{"compound": "CoTlS2", "space_group": "#166", "method": "DFT-PBE", "magnetization M [μ_B/atom]": 0.00}
{"compound": "Mn2SbO6", "space_group": "#136", "method": "DFT-PBE", "theoretical density [g/cm³]": 5.65, "energy above the convex hull of competing phases [meV per atom]": 16, "cohesive energy E_c [eV per atom]": 4.79, "D(E_F) [per eV per atom]": 0.23}